[DFT (PBEsol)] Nb5TaTi2 (P42/mmc), lattice fixed to that of Ti2TaMo5: density of states within about 0.4 eV of the Fermi level = 1.374 states/eV per atom
[BEEF-vdW] KHBr2 (I4/mcm): calculated band gap = 4.54 eV
[MACE-MPA-0 (machine-learned potential)] TiW5N6 (P3m1): elastic constant C44 = 48.69 GPa, Poisson's ratio (Hill average) = 0.363, longitudinal speed of sound in a polycrystal = 4.605 km/s, transverse speed of sound in a polycrystal = 2.138 km/s, elastic Debye temperature = 314.5 K
[AM05] ZnCdTl2F6 (Fm-3m): shear modulus (Hill average) = 21.46 GPa, Young's modulus (Hill average) = 58.42 GPa, elastic constant C11 = 114.5 GPa, elastic constant C12 = 47.84 GPa, elastic constant C44 = 15.87 GPa
[DFT (PBEsol)] Pb2NiCoZr2 (P-4m2): transverse speed of sound in a polycrystal = 2.219 km/s, elastic Debye temperature = 275.0 K
[DFT (r2SCAN)] ScTaCo (P4/nbm): density = 9.483 g/cm³, mean distance to the nearest neighbour = 2.596 Å, lattice constant a = 6.127 Å, lattice constant c = 10.63 Å, mean distance from the Sc site to its 15 nearest neighbours = 3.106 Å
[DFT (r2SCAN)] TcTlCsFCl5 (P42mc): density of states within about 0.4 eV of the Fermi level = 0.877 states/eV per atom, energy relative to the Imm2 order = -3.276 meV/atom
[hybrid DFT (HSE06)] HP3-silicon(IV) sulfide: calculated smallest direct gap = 4.413 eV, hole mass (harmonic mean over directions) = 1.144 m_e
[ωB97X] Sn3Br4I2 (P-3m1), (0001)-plane biaxial strain: +1%: calculated band gap = 6.51 eV
[HSE06+D3] C10H4O2Se4 (P-1): electron effective mass = 2.89 electron masses
[DFT (r2SCAN)] HgCd2SSe2 (P-3m1): calculated band gap = 0.00 eV
[r²SCAN+rVV10] CO2 (Cmce), at 0.5 GPa (remark: doubtful): lattice constant b = 4.693 Å, lattice constant c = 6.377 Å, change in volume = -3.724 %
[DFT (r2SCAN)] C13H11Br2N2Sb (Cm), +2% biaxial strain in the (001) plane, other dimensions held: mean distance to the nearest neighbour = 1.292 Å, shortest distance from N to its first shell of neighbours = 1.327 Å, longest distance from N to its first shell of neighbours = 1.354 Å
[DFT (r2SCAN)] MnLiKO2 (C2/m), FM ordering: formation energy = -1.82 eV per atom
[SevenNet-l3i5+D3(BJ) (machine-learned potential)] BaLaO2Br (I4mm) (remark: without LO-TO splitting): highest zone-center phonon = 416 cm⁻¹
[DFT-LDA] SnHfSSe3, two-dimensional structure (remark: doubtful): work function = 6.23 eV
[DFT (r2SCAN)] In4Ag5Ni (C2/m): density = 8.542 g/cm³, mean distance to the nearest neighbour = 2.686 Å, lattice constant a = 17.84 Å, lattice constant b = 4.217 Å, lattice constant c = 5.535 Å, β of the conventional cell = 99.14 °
[SevenNet-0 (machine-learned potential)] Zn3Hg2Se3Te2 (R3m): lowest optical phonon at the zone centre (negative if imaginary) = 19.78 cm⁻¹
[r²SCAN-L] CuKCsBrCl6 (I-4m2) (remark: doubtful: the result may owe much to the strain of another method's geometry): calculated band gap = 0.76 eV
[r²SCAN+SOC] Li2AlH5 (P4/mmm): formation energy = -0.14 eV per atom
[SevenNet-0 (machine-learned potential)] Mo2Nb2CN2 (Imm2): bulk modulus = 276 GPa
[hybrid DFT (HSE06)] Nb15Co (Cmmm), -1.6% uniaxial strain along [010]: calculated band gap = 0.00 eV
[GW (G₀W₀@PBE)] In2Sc2P3F3 (C2), +3% [010] uniaxial strain: calculated smallest direct gap = 1.453 eV
[DFT (PBEsol)] BiRbCs2F6 (Fm-3m): formation energy = -2.64 eV per atom
[DFT (PBEsol)] HgCd3S4 (R3m), (11-20)-plane biaxial strain: +3%: onset of strong absorption (10 per μm) = 2.159 eV, reflectance at 589 nm = 23.67 %, refractive index at 589 nm = 2.816, extinction coefficient at 589 nm = 0.442, refractive index at 193 nm = 2.011, extinction coefficient at 193 nm = 1.506
[DFT (PBEsol)] InAuPd4 (C2/m): bulk modulus = 179 GPa
[DFT (PBEsol)] Sr2Mo3O8 (C2/m), on the lattice of Sr2Ti3O8 (remark: doubtful: a control may not isolate what it is meant to, or may not be quite as described): density of states within about 0.4 eV of the Fermi level = 0.599 states/eV per atom
[DFT (PBEsol)] Be3MgPo4 (P-43m): electron effective mass = 0.09 electron masses
[EV93] W2TaB4 (Immm): density of states within about 0.2 eV of the Fermi level = 0.303 states/eV per atom
[DFT (PBEsol)] Ba5Se4Te (I4/m): hole mass (harmonic mean over directions) = 0.421 m_e
[DFT (PBEsol)] MoTaC2 (P-6m2), under +2.25% shear between [0001] and [11-20]: density of states within about 0.2 eV of the Fermi level = 0.512 states/eV per atom, mean Fermi velocity = 3.716 10⁵ m/s, energy relative to the unstrained cell = 2.989 meV/atom, shear stress = 3.943 GPa
[DFT (r2SCAN)] SnGePb4 (P-3m1), at 1 GPa: change in volume = -2.677 %